formula & space group & case & functional & remark & result \\
\hline
4H-SiC & - & vacancy-assisted diffusion of substitutional sulfur on silicon sites, path: the lowest for long-range travel within one plane, charge +1 & r²SCAN & a rival form or path lies close; the supercell may bias an open shell's anisotropy; not checked against measurements & activation energy for migration under hydrostatic strain, volume change -1.5% 5.924 eV; activation energy for migration under hydrostatic strain, volume change +1.5% 5.594 eV; E$_{m}$ at +2% biaxial (001) in-plane strain 5.247 eV; E$_{m}$ under [100] uniaxial stress at -1% strain (most favourable orientation) 5.843 eV; E$_{m}$ under [100] uniaxial stress at +1% strain (most favourable orientation) 5.647 eV \\
zinc-blende GaP & - & interstitial vanadium diffusion, path: the lowest for long-range travel, charge 0 & r²SCAN & not checked against measurements & activation energy for migration under hydrostatic strain, volume change -1.5% 0.966 eV; activation energy for migration under hydrostatic strain, volume change +1.5% 0.819 eV; lowest migration barrier over all orientations under -2% biaxial strain in the (001) plane 1.003 eV; lowest migration barrier over all orientations under +2% biaxial strain in the (001) plane 0.779 eV; E$_{m}$ under [110] uniaxial stress at -1% strain (most favourable orientation) 0.902 eV; E$_{m}$ under [110] uniaxial stress at +1% strain (most favourable orientation) 0.851 eV \\
alpha-quartz GeO$_{2}$ & - & $\mathrm{Ti_{i}}$ migration, path: the lowest for long-range travel along one line, charge +4 & r²SCAN & a rival form or path lies close; not checked against measurements & activation energy for migration under hydrostatic strain, volume change -1.5% 1.138 eV; activation energy for migration under hydrostatic strain, volume change +1.5% 1.129 eV; E$_{m}$ at -2% biaxial (001) in-plane strain 1.119 eV; E$_{m}$ at +2% biaxial (001) in-plane strain 1.113 eV; E$_{m}$ under [100] uniaxial stress at -1% strain (most favourable orientation) 1.132 eV; E$_{m}$ under [100] uniaxial stress at +1% strain (most favourable orientation) 1.099 eV \\
zinc-blende GaAs & - & $\mathrm{Ar_{i}}$ migration, path: the lowest for long-range travel, charge 0 & r²SCAN & this method missed its lab check & activation energy for migration under hydrostatic strain, volume change -1.5% 1.038 eV; activation energy for migration under hydrostatic strain, volume change +1.5% 0.973 eV; lowest migration barrier over all orientations under -2% biaxial strain in the (001) plane 1.033 eV; lowest migration barrier over all orientations under +2% biaxial strain in the (001) plane 0.916 eV; E$_{m}$ under [110] uniaxial stress at -1% strain (most favourable orientation) 0.968 eV; E$_{m}$ under [110] uniaxial stress at +1% strain (most favourable orientation) 0.946 eV \\
cubic ZnS & - & vacancy-assisted diffusion of substitutional magnesium on zinc sites, path: the lowest for long-range travel, charge -2 & r²SCAN & a rival form or path lies close; not checked against measurements & activation energy for migration under hydrostatic strain, volume change -1.5% 1.295 eV; activation energy for migration under hydrostatic strain, volume change +1.5% 1.339 eV; lowest migration barrier over all orientations under -2% biaxial strain in the (001) plane 1.140 eV; lowest migration barrier over all orientations under +2% biaxial strain in the (001) plane 1.235 eV; E$_{m}$ under [110] uniaxial stress at -1% strain (most favourable orientation) 1.255 eV; E$_{m}$ under [110] uniaxial stress at +1% strain (most favourable orientation) 1.303 eV \\
wurtzite BeO & P6$_{3}$mc & $\mathrm{Ag_{i}}$ migration, path: the lowest for long-range travel within one plane, charge 0 & r²SCAN & a rival form or path lies close; the supercell may bias an open shell's anisotropy; not checked against measurements & activation energy for migration under hydrostatic strain, volume change -1.5% 1.675 eV; activation energy for migration under hydrostatic strain, volume change +1.5% 1.520 eV; E$_{m}$ at -2% biaxial (001) in-plane strain 1.803 eV; E$_{m}$ at +2% biaxial (001) in-plane strain 1.205 eV; E$_{m}$ under [100] uniaxial stress at -1% strain (most favourable orientation) 1.585 eV; E$_{m}$ under [100] uniaxial stress at +1% strain (most favourable orientation) 1.471 eV \\
rutile SnO$_{2}$ & - & $\mathrm{Hf_{i}}$ migration, path: the lowest for long-range travel along one line, charge +4 & r²SCAN & a rival form or path lies close; not checked against measurements & activation energy for migration under hydrostatic strain, volume change -1.5% 1.216 eV; activation energy for migration under hydrostatic strain, volume change +1.5% 1.141 eV; E$_{m}$ at -2% biaxial (001) in-plane strain 1.446 eV; E$_{m}$ at +2% biaxial (001) in-plane strain 0.894 eV; E$_{m}$ under [100] uniaxial stress at -1% strain (most favourable orientation) 1.326 eV; E$_{m}$ under [100] uniaxial stress at +1% strain (most favourable orientation) 1.265 eV \\